First-principles data

crystal; space group; system; measured; theory; remark; result
NiTi2N2; I4/mmm; -; -; r2SCAN; -; total magnetic moment per atom 0.0 μB per atom
AgBiSeCl2; Cmcm; gap: HSE06, wavelength: 589, thickness: 500; -; r2SCAN+rVV10; -; computed Kane energy parameter of the lowest vertical band-to-band transition 0.00 eV
Cs2SnBiAs; C2/m; -; -; r2SCAN; -; total magnetic moment per atom 0.0 μB per atom
layered LiRhO2; -; -; -; HSE06; -; computed smallest direct band-gap energy Eg,dir 3.39 eV
LiMnCrF6; Immm; -; LiMnCrF6 (trigonal, P321): density = 3.64 g/cm³ (pycnometry); PBE; -; "mass density 2.85 g/cm³; atomization energy per atom 4.43 eV per atom"
CsNiWCl6; Pmma; element: W; -; r2SCAN+U+V (U and V by linear response); -; maximum atomic moment m_max within r²SCAN+U+V 1.82 μ_B
Li2CrO4; Fd-3m; -; -; HSE06; -; computed smallest direct band-gap energy Eg,dir 3.63 eV
MgMn2ReO6; R3; -; -; r2SCAN+U; the magnetic order is undecided; total magnetic moment per atom 0.0 μB per atom